Computed values

| Crystal | Functional | Remark | Energy of the substitutional C above the most stable state of C there [eV] | Energy of the interstitial C above the most stable state of C there [eV] |
|---|---|---|---|---|
| C diffusion along the Σ5 (210)[001] symmetric tilt grain boundary in fcc Rh | DFT-PBEsol | the same calculation in r2SCAN missed its lab check | 1.40 | 0.00 |